DFT results

With transition-state theory on ωB97M-V//r²SCAN+rVV10, we obtain for the reaction O-H* + Hf(MeCp)2Me2 → O-Hf(MeCp)2Me* + CH4 (Hf(MeCp)2Me2 = dimethylbis(methylcyclopentadienyl)hafnium) on methylated a-SiO₂ (SiOCH model) with 2.8 Si-CH₃ and 1.4 OH per nm² (1.45 nm² periodic slab, gas held at 10 Pa) (remark: not checked against measurements; one patch of a glass that a learned potential made; the slab may have a lower form) an Arrhenius activation energy for desorption of the gaseous product at 250 °C of 0.06 eV and a log10[k_des(product) (s⁻¹)] at 250 °C of 12.3.

Calculations on the reaction N-H* + AlMe2(OiPr) → N-AlMe2* + iPrOH (AlMe2(OiPr) = isopropoxodimethylaluminium) on a-Si₃N₄ with an areal density of 4.3 per nm² for NH₂ and 4.3 per nm² for NH (1.16 nm² periodic slab, gas held at 10 Pa) with transition-state theory on rev-vdW-DF2//r²SCAN+rVV10 (remark: not checked against measurements; its edge-sharing tetrahedra may be unusually reactive; one patch of a glass that a learned potential made; the slab has a lower form) yield an Arrhenius activation energy for desorption of the gaseous product at 250 °C of 0.79 eV and a log10[k_des(product) (s⁻¹)] at 250 °C of 9.8.